Compound & Symmetry & Theory & Bulk modulus B [GPa] \\
\hline
In₄Ga₂Sb₃As₃ & P4̄m2 & GAM & 37 \\
Ca₂AlGaN₂ & I4̄m2 & PET-MAD-S 1.6 (machine-learned potential) & 81 \\
SrZrF₆ (strontium hexafluorozirconate) & Fm3̄m & PET-OMat-S (machine-learned potential) & 48 \\
InAl4PAs4 & R3m & MACE-MPA-0 (machine-learned potential) & 76 \\
Y₄AsSb₂Se & P2/m & PET-MAD-S 1.6 (machine-learned potential) & 65 \\
Ir₃Pt₄Cu & P4/mmm & MACE-MPA-0 (machine-learned potential) & 267 \\
C16H4F6P2Te2 & P-1 & rVV10 & 14 \\
Be₄MgTe₅ & I4̄m2 & PET-OMat-S+D3(BJ) (machine-learned potential) & 54 \\
Mg3RuAu2 & P4/mmm & r2SCAN & 106 \\
VTi₂Si₂C₅ & P3m1 & MACE-MPA-0 (machine-learned potential) & 148 \\
Pt₅Au & P4/mmm & HSE03 & 241 \\
Cd₂Mg₅S₇ & R3m & MACE-MPA-0 (machine-learned potential) & 55 \\